Relaxed structures from a DFT study of a Ga vacancy near the interface of pseudomorphic Al0.5Ga0.5N on GaN(0001)

They can include metastable forms and reference structures, such as a clean host or a free molecule. Learned potentials proposed many of the starting structures, and made any amorphous part.

A periodic cell (Al80Ga239N320, net moment 3 μB), relaxed in HSE06:
639
Lattice="12.7344 11.0283 0 -12.7344 11.0283 0 0 0 25.6158" pbc="T T T"
N 0.004 1.841 0.726
N -4.779 4.593 0.68
N -1.591 4.597 0.724
N 1.583 4.6 0.666
N 4.775 4.596 0.725
N -6.37 7.35 0.68
N -3.184 7.354 0.725
N -0.005 7.353 0.68
N 3.179 7.354 0.712
N 6.371 7.352 0.668
N -11.141 10.11 0.724
N -7.962 10.106 0.679
N -4.775 10.111 0.725
N -1.596 10.11 0.68
N 1.592 10.111 0.725
N 4.772 10.105 0.681
N 7.961 10.111 0.725
N 11.141 10.11 0.68
N -9.551 12.858 0.666
N -6.369 12.863 0.712
N -3.19 12.867 0.681
N 0 12.868 0.725
N 3.181 12.864 0.681
N 6.368 12.866 0.725
N 9.549 12.865 0.68
N -4.775 15.628 0.668
N -1.591 15.625 0.724
N 1.589 15.622 0.68
N 4.776 15.624 0.725
N -3.181 18.383 0.725
N -0.002 18.379 0.68
N 3.185 18.381 0.725
Ga -3.19 3.674 1.333
Ga 0.004 3.682 1.347
Ga 3.176 3.673 1.289
Ga -4.782 6.43 1.334
Ga -1.589 6.437 1.347
Ga 1.584 6.432 1.329
Ga 4.779 6.435 1.308
Ga -9.547 9.191 1.347
Ga -6.373 9.186 1.333
Ga -3.18 9.193 1.347
Ga -0.008 9.19 1.333
Ga 3.186 9.192 1.348
Ga 6.363 9.186 1.334
Ga 9.556 9.195 1.347
Ga -11.136 11.949 1.347
Ga -7.965 11.942 1.329
Ga -1.6 11.946 1.334
Ga 4.77 11.943 1.334
Ga 11.139 11.946 1.334
Ga -4.774 11.95 1.348
Ga 1.595 11.951 1.347
Ga 7.964 11.951 1.347
Ga -6.365 14.709 1.308
Ga -3.19 14.704 1.334
Ga 0.004 14.708 1.347
Ga 3.178 14.701 1.334
Ga 6.371 14.706 1.347
Ga -4.779 17.461 1.33
Ga -1.586 17.465 1.347
Ga 1.587 17.458 1.334
Ga 4.78 17.463 1.347
Ga -0.005 20.216 1.333
N 2.974 3.556 3.214
N 4.777 6.667 3.228
N -6.164 14.59 3.228
N -3.19 3.676 3.294
N -0.01 3.68 3.304
N -4.779 6.431 3.295
N -1.594 6.435 3.303
N 1.579 6.439 3.293
N -9.551 9.187 3.303
N -6.369 9.185 3.295
N -3.182 9.189 3.303
N -0.006 9.193 3.295
N 3.177 9.2 3.304
N 6.372 9.198 3.296
N 9.555 9.195 3.303
N -11.145 11.938 3.304
N -7.962 11.935 3.293
N -4.772 11.938 3.304
N -1.596 11.948 3.296
N 4.773 11.945 3.296
N 11.142 11.948 3.295
N 1.591 11.952 3.303
N 7.962 11.953 3.303
N -3.175 14.706 3.296
N 0.004 14.706 3.303
N 3.182 14.702 3.295
N 6.367 14.705 3.303
N -4.768 17.467 3.294
N -1.587 17.463 3.303
N 1.59 17.459 3.295
N 4.776 17.461 3.303
N -0.004 20.215 3.295
Ga 0 1.839 3.933
Ga -4.778 4.595 3.936
Ga -1.603 4.597 3.935
Ga -6.367 7.349 3.936
Ga -3.188 7.351 3.933
Ga -0.011 7.36 3.938
Ga -11.147 10.1 3.935
Ga -7.959 10.097 3.938
Ga -4.775 10.1 3.935
Ga -1.595 10.113 3.936
Ga 1.584 10.117 3.935
Ga 4.775 10.109 3.937
Ga 7.964 10.117 3.935
Ga 11.146 10.113 3.936
Ga -3.186 12.869 3.937
Ga -0.004 12.868 3.933
Ga 3.184 12.867 3.935
Ga 6.365 12.866 3.932
Ga 9.553 12.869 3.936
Ga -1.584 15.625 3.935
Ga 1.595 15.623 3.936
Ga 4.774 15.621 3.932
Ga -3.173 18.388 3.935
Ga 0.003 18.38 3.936
Ga 3.182 18.376 3.933
Ga 1.561 4.626 3.965
Ga 3.141 7.364 3.963
Ga 6.409 7.366 3.966
Ga -9.54 12.826 3.965
Ga -6.38 12.825 3.963
Ga -4.744 15.655 3.966
N -0.001 1.838 5.892
N -4.777 4.595 5.893
N -1.595 4.595 5.893
N 1.583 4.599 5.901
N -6.368 7.351 5.893
N -3.186 7.351 5.892
N -0.002 7.354 5.895
N 3.175 7.358 5.9
N 6.375 7.359 5.902
N -11.145 10.107 5.893
N -7.96 10.108 5.895
N -4.776 10.107 5.893
N -1.593 10.11 5.894
N 1.589 10.111 5.893
N 4.775 10.11 5.894
N 7.959 10.112 5.893
N 11.143 10.11 5.894
N -9.552 12.858 5.901
N -6.368 12.857 5.9
N -3.184 12.867 5.894
N -0.002 12.867 5.892
N 3.183 12.867 5.893
N 6.366 12.866 5.891
N 9.551 12.868 5.893
N -4.767 15.628 5.902
N -1.591 15.623 5.893
N 1.592 15.623 5.893
N 4.774 15.623 5.891
N -3.183 18.382 5.893
N 0 18.38 5.894
N 3.183 18.379 5.892
N 4.776 4.596 5.969
Ga -3.185 3.677 6.528
Ga -0.002 3.675 6.532
Ga 3.208 3.691 6.499
Ga -4.776 6.433 6.527
Ga -1.594 6.433 6.529
Ga 1.59 6.434 6.539
Ga 4.775 6.406 6.5
Ga -9.552 9.189 6.528
Ga -6.368 9.189 6.529
Ga -3.185 9.189 6.528
Ga -0.001 9.192 6.529
Ga 3.182 9.192 6.532
Ga 6.367 9.193 6.532
Ga 9.55 9.191 6.529
Ga -11.145 11.947 6.532
Ga -7.96 11.947 6.539
Ga -4.775 11.946 6.532
Ga -1.593 11.948 6.527
Ga 1.59 11.949 6.528
Ga 4.775 11.948 6.527
Ga 7.958 11.949 6.528
Ga 11.143 11.948 6.527
Ga -6.392 14.719 6.5
Ga -3.183 14.704 6.532
Ga 0 14.704 6.528
Ga 3.183 14.704 6.527
Ga 6.365 14.704 6.527
Ga -4.775 17.463 6.539
Ga -1.592 17.461 6.529
Ga 1.592 17.461 6.527
Ga 4.774 17.46 6.527
Ga -0.001 20.218 6.528
N -3.186 3.677 8.485
N -0.005 3.675 8.489
N 3.173 3.671 8.484
N -4.777 6.433 8.485
N -1.594 6.433 8.488
N 1.589 6.435 8.491
N 4.774 6.445 8.487
N -9.552 9.189 8.488
N -6.368 9.189 8.486
N -3.185 9.189 8.487
N -0.002 9.191 8.485
N 3.181 9.194 8.489
N 6.368 9.195 8.487
N 9.55 9.191 8.488
N -11.146 11.944 8.489
N -7.96 11.945 8.491
N -4.774 11.944 8.489
N -1.592 11.947 8.485
N 1.59 11.948 8.487
N 4.774 11.949 8.484
N 7.958 11.949 8.487
N 11.141 11.947 8.485
N -6.358 14.698 8.487
N -3.181 14.704 8.487
N 0 14.705 8.487
N 3.183 14.705 8.484
N 6.365 14.704 8.486
N -4.774 17.463 8.491
N -1.593 17.461 8.488
N 1.591 17.461 8.485
N 4.774 17.461 8.486
N -0.001 20.218 8.485
Ga -0.003 1.837 9.122
Ga -4.776 4.596 9.118
Ga -1.595 4.595 9.122
Ga 1.594 4.592 9.117
Ga 4.773 4.595 9.091
Ga -6.368 7.352 9.118
Ga -3.186 7.351 9.121
Ga 0 7.353 9.12
Ga 3.185 7.352 9.119
Ga 6.363 7.353 9.117
Ga -11.145 10.108 9.122
Ga -7.959 10.109 9.12
Ga -4.778 10.108 9.122
Ga -1.592 10.11 9.118
Ga 1.589 10.11 9.122
Ga 4.775 10.111 9.119
Ga 7.957 10.11 9.122
Ga 11.143 10.11 9.118
Ga -9.553 12.871 9.117
Ga -6.368 12.869 9.12
Ga -3.183 12.867 9.119
Ga -0.003 12.866 9.121
Ga 3.183 12.867 9.118
Ga 6.365 12.866 9.12
Ga 9.551 12.867 9.118
Ga -4.778 15.621 9.117
Ga -1.593 15.623 9.122
Ga 1.592 15.624 9.118
Ga 4.773 15.622 9.12
Ga -3.185 18.38 9.123
Ga 0 18.381 9.118
Ga 3.181 18.379 9.121
N -0.004 1.836 11.082
N -4.775 4.596 11.075
N -1.596 4.594 11.082
N 1.591 4.597 11.076
N 4.772 4.594 11.069
N -6.367 7.353 11.075
N -3.188 7.35 11.081
N -0.001 7.354 11.077
N 3.178 7.352 11.082
N 6.369 7.355 11.076
N -11.147 10.107 11.082
N -7.958 10.109 11.077
N -4.779 10.107 11.082
N -1.591 10.111 11.075
N 1.587 10.109 11.082
N 4.776 10.111 11.076
N 7.956 10.109 11.082
N 11.144 10.111 11.075
N -9.55 12.866 11.076
N -6.371 12.863 11.082
N -3.182 12.867 11.076
N -0.004 12.865 11.081
N 3.184 12.868 11.075
N 6.363 12.865 11.081
N 9.552 12.868 11.075
N -4.773 15.625 11.077
N -1.595 15.622 11.082
N 1.593 15.624 11.075
N 4.772 15.622 11.08
N -3.186 18.38 11.083
N 0.001 18.381 11.076
N 3.18 18.378 11.081
Ga -3.187 3.675 11.718
Ga 0.001 3.678 11.707
Ga 3.183 3.676 11.711
Ga -4.779 6.432 11.718
Ga -1.592 6.434 11.707
Ga 1.588 6.432 11.716
Ga 4.776 6.431 11.7
Ga -9.55 9.191 11.707
Ga -6.371 9.188 11.718
Ga -3.183 9.191 11.707
Ga -0.004 9.189 11.718
Ga 3.184 9.191 11.707
Ga 6.364 9.188 11.718
Ga 9.551 9.192 11.707
Ga -11.142 11.948 11.707
Ga -7.963 11.946 11.716
Ga -4.776 11.948 11.707
Ga -1.596 11.946 11.718
Ga 1.592 11.949 11.707
Ga 4.772 11.946 11.718
Ga 7.959 11.949 11.707
Ga 11.139 11.946 11.718
Ga -6.37 14.707 11.7
Ga -3.188 14.703 11.718
Ga 0.001 14.705 11.707
Ga 3.18 14.703 11.718
Ga 6.368 14.705 11.707
Ga -4.779 17.46 11.717
Ga -1.591 17.462 11.708
Ga 1.588 17.46 11.718
Ga 4.776 17.462 11.707
Ga -0.004 20.217 11.718
N -3.215 3.659 13.686
N 0.029 3.694 13.662
N 3.153 3.659 13.682
N -4.807 6.416 13.685
N 1.56 6.416 13.685
N -1.563 6.451 13.662
N 4.805 6.451 13.659
N -9.521 9.207 13.662
N -6.398 9.172 13.686
N -3.154 9.208 13.662
N -0.031 9.173 13.686
N 3.213 9.209 13.662
N 6.336 9.174 13.686
N 9.58 9.208 13.662
N -7.99 11.929 13.685
N -1.623 11.93 13.686
N 4.744 11.931 13.686
N 11.111 11.93 13.686
N -11.114 11.965 13.662
N -4.745 11.965 13.662
N 1.621 11.965 13.662
N 7.988 11.966 13.662
N -6.338 14.722 13.659
N -3.214 14.687 13.686
N 0.03 14.722 13.662
N 3.152 14.687 13.685
N 6.397 14.722 13.662
N -4.806 17.444 13.685
N 1.561 17.444 13.686
N -1.562 17.479 13.662
N 4.805 17.479 13.662
N -0.031 20.201 13.686
Ga 0.001 1.84 14.279
Al -4.778 4.595 14.266
Ga -1.591 4.596 14.279
Al 1.59 4.594 14.264
Ga 4.777 4.597 14.276
Al -6.37 7.351 14.266
Ga -3.182 7.354 14.279
Al -0.002 7.352 14.265
Ga 3.186 7.353 14.277
Al 6.364 7.351 14.264
Ga -11.141 10.111 14.279
Al -7.961 10.109 14.265
Ga -4.774 10.111 14.279
Al -1.594 10.109 14.266
Ga 1.593 10.111 14.279
Al 4.773 10.109 14.265
Ga 7.96 10.111 14.279
Al 11.14 10.109 14.266
Al -9.553 12.867 14.264
Ga -6.366 12.869 14.277
Al -3.186 12.866 14.266
Ga 0.001 12.868 14.279
Al 3.181 12.866 14.266
Ga 6.368 12.868 14.279
Al 9.548 12.866 14.266
Al -4.778 15.623 14.264
Ga -1.591 15.625 14.279
Al 1.59 15.623 14.266
Ga 4.777 15.625 14.279
Ga -3.183 18.382 14.279
Al -0.002 18.38 14.266
Ga 3.185 18.382 14.279
N 0.027 1.855 16.237
N -4.809 4.577 16.163
N -1.564 4.612 16.238
N 1.558 4.577 16.161
N 4.803 4.612 16.236
N -6.401 7.333 16.163
N -0.034 7.334 16.162
N 6.334 7.334 16.161
N -3.156 7.369 16.238
N 3.211 7.369 16.236
N -11.115 10.126 16.238
N -7.992 10.09 16.162
N -4.748 10.126 16.238
N -1.625 10.091 16.162
N 1.619 10.126 16.238
N 4.742 10.091 16.162
N 7.987 10.126 16.238
N 11.109 10.091 16.162
N -9.584 12.848 16.161
N -3.217 12.848 16.162
N 3.15 12.848 16.163
N 9.517 12.848 16.162
N -6.339 12.883 16.236
N 0.028 12.883 16.238
N 6.395 12.883 16.238
N -4.809 15.605 16.161
N -1.564 15.64 16.238
N 1.559 15.605 16.163
N 4.803 15.64 16.238
N -3.156 18.397 16.238
N -0.033 18.362 16.163
N 3.211 18.397 16.238
Ga -3.194 3.671 16.805
Al 0.004 3.679 16.799
Ga 3.174 3.671 16.803
Ga -4.786 6.428 16.805
Al -1.588 6.436 16.8
Ga 1.582 6.428 16.803
Al 4.78 6.436 16.799
Al -9.547 9.193 16.8
Ga -6.377 9.185 16.804
Al -3.179 9.193 16.8
Ga -0.01 9.185 16.804
Al 3.188 9.194 16.799
Ga 6.357 9.185 16.804
Al 9.555 9.194 16.8
Ga -7.969 11.942 16.803
Ga -1.602 11.942 16.805
Ga 4.765 11.943 16.805
Ga 11.132 11.942 16.805
Al -11.138 11.95 16.799
Al -4.771 11.95 16.799
Al 1.596 11.951 16.801
Al 7.963 11.951 16.801
Al -6.363 14.708 16.799
Ga -3.194 14.699 16.804
Al 0.004 14.708 16.801
Ga 3.174 14.699 16.805
Al 6.371 14.708 16.801
Ga -4.786 17.456 16.803
Al -1.587 17.465 16.8
Ga 1.582 17.456 16.805
Al 4.78 17.464 16.801
Ga -0.01 20.213 16.805
N 0.033 3.696 18.695
N -1.559 6.453 18.695
N 4.809 6.453 18.694
N -9.518 9.209 18.695
N -3.15 9.21 18.695
N 3.217 9.211 18.695
N 9.584 9.211 18.695
N -11.11 11.967 18.695
N -4.742 11.967 18.695
N 1.625 11.968 18.696
N 7.992 11.968 18.695
N -6.334 14.724 18.694
N 0.034 14.724 18.696
N 6.4 14.724 18.696
N -1.558 17.481 18.695
N 4.809 17.481 18.696
N -3.216 3.658 18.765
N 3.151 3.658 18.764
N -4.808 6.415 18.765
N 1.559 6.415 18.764
N -6.399 9.172 18.764
N -0.033 9.173 18.764
N 6.335 9.173 18.764
N -7.991 11.929 18.764
N -1.624 11.929 18.764
N 4.743 11.93 18.764
N 11.11 11.929 18.764
N -3.216 14.686 18.764
N 3.151 14.686 18.765
N -4.808 17.444 18.764
N 1.559 17.443 18.765
N -0.033 20.2 18.764
Ga 0.007 1.843 19.331
Al -4.782 4.592 19.333
Ga -1.585 4.6 19.332
Al 1.585 4.592 19.33
Ga 4.783 4.6 19.331
Al -6.374 7.349 19.332
Al -0.007 7.35 19.331
Al 6.361 7.35 19.33
Ga -3.177 7.357 19.333
Ga 3.191 7.358 19.331
Ga -11.135 10.114 19.332
Al -7.966 10.105 19.331
Ga -4.768 10.114 19.332
Al -1.599 10.106 19.332
Ga 1.599 10.115 19.332
Al 4.769 10.107 19.331
Ga 7.967 10.115 19.332
Al 11.136 10.106 19.332
Al -9.558 12.863 19.33
Ga -6.359 12.871 19.331
Al -3.19 12.863 19.331
Ga 0.007 12.871 19.333
Al 3.177 12.863 19.333
Ga 6.375 12.871 19.334
Al 9.544 12.863 19.332
Al -4.781 15.62 19.33
Ga -1.584 15.629 19.332
Al 1.585 15.62 19.333
Ga 4.783 15.628 19.334
Ga -3.175 18.386 19.331
Al -0.006 18.377 19.332
Ga 3.191 18.385 19.333
N -4.811 4.575 21.226
N 1.555 4.575 21.224
N -6.403 7.332 21.226
N -0.038 7.333 21.223
N 6.332 7.333 21.224
N -7.995 10.087 21.223
N -1.628 10.09 21.225
N 4.74 10.09 21.224
N 11.107 10.09 21.225
N -9.587 12.846 21.224
N -3.219 12.846 21.224
N 3.148 12.846 21.226
N 9.515 12.847 21.226
N -4.81 15.603 21.224
N 1.556 15.603 21.226
N -0.035 18.36 21.225
N 0.029 1.856 21.293
N -1.563 4.613 21.294
N 4.805 4.613 21.294
N -3.155 7.37 21.295
N 3.213 7.371 21.293
N -11.113 10.126 21.294
N -4.746 10.126 21.294
N 1.621 10.128 21.294
N 7.989 10.128 21.294
N -6.337 12.884 21.293
N 0.029 12.884 21.295
N 6.397 12.884 21.295
N -1.561 15.641 21.294
N 4.805 15.641 21.295
N -3.153 18.399 21.293
N 3.213 18.398 21.295
Ga -3.195 3.671 21.862
Al 0.002 3.679 21.861
Ga 3.172 3.67 21.857
Ga -4.786 6.427 21.863
Al -1.588 6.437 21.863
Ga 1.579 6.429 21.856
Al 4.78 6.438 21.86
Al -9.546 9.193 21.863
Ga -6.378 9.184 21.862
Al -3.179 9.193 21.864
Ga -0.011 9.185 21.862
Al 3.188 9.196 21.861
Ga 6.357 9.187 21.86
Al 9.556 9.194 21.863
Al -11.14 11.949 21.861
Ga -7.97 11.939 21.856
Al -4.77 11.95 21.861
Ga -1.603 11.942 21.863
Ga 4.765 11.942 21.863
Ga 11.132 11.942 21.862
Al 1.596 11.951 21.864
Al 7.964 11.951 21.864
Al -6.362 14.707 21.86
Ga -3.193 14.698 21.86
Al 0.005 14.708 21.864
Ga 3.173 14.699 21.863
Al 6.372 14.707 21.865
Ga -4.784 17.457 21.857
Al -1.587 17.465 21.863
Ga 1.581 17.456 21.863
Al 4.78 17.464 21.864
Ga -0.011 20.213 21.862
N -3.219 3.657 23.822
N 0.032 3.696 23.756
N 3.148 3.657 23.82
N -4.81 6.413 23.822
N 1.554 6.416 23.814
N -1.558 6.454 23.759
N 4.81 6.455 23.758
N -9.517 9.21 23.759
N -6.402 9.17 23.821
N -3.149 9.211 23.759
N -0.035 9.172 23.821
N 3.218 9.214 23.756
N 6.333 9.173 23.819
N 9.586 9.212 23.759
N -7.993 11.924 23.814
N -1.627 11.929 23.822
N 4.741 11.928 23.822
N 11.109 11.928 23.822
N -11.11 11.966 23.756
N -4.739 11.967 23.756
N 1.626 11.968 23.76
N 7.994 11.968 23.76
N -6.332 14.725 23.758
N -3.216 14.684 23.818
N 0.035 14.725 23.76
N 3.149 14.685 23.822
N 6.401 14.725 23.76
N -4.807 17.444 23.815
N 1.557 17.442 23.822
N -1.557 17.482 23.759
N 4.81 17.481 23.76
N -0.035 20.199 23.821
Ga 0.005 1.842 24.388
Al -4.78 4.593 24.397
Ga -1.588 4.599 24.387
Al 1.582 4.596 24.385
Ga 4.78 4.599 24.371
Al -6.372 7.349 24.397
Ga -3.18 7.355 24.388
Al -0.007 7.352 24.395
Ga 3.183 7.359 24.377
Al 6.368 7.354 24.387
Ga -11.138 10.111 24.387
Al -7.963 10.105 24.395
Ga -4.771 10.112 24.388
Al -1.597 10.108 24.397
Ga 1.595 10.114 24.388
Al 4.771 10.108 24.397
Ga 7.964 10.114 24.388
Al 11.139 10.108 24.397
Al -9.555 12.858 24.385
Ga -6.363 12.863 24.377
Al -3.188 12.865 24.397
Ga 0.004 12.87 24.388
Al 3.179 12.864 24.397
Ga 6.372 12.869 24.389
Al 9.547 12.865 24.397
Al -4.775 15.625 24.387
Ga -1.586 15.627 24.388
Al 1.588 15.621 24.397
Ga 4.78 15.626 24.389
Ga -3.177 18.385 24.387
Al -0.004 18.378 24.397
Ga 3.188 18.383 24.388
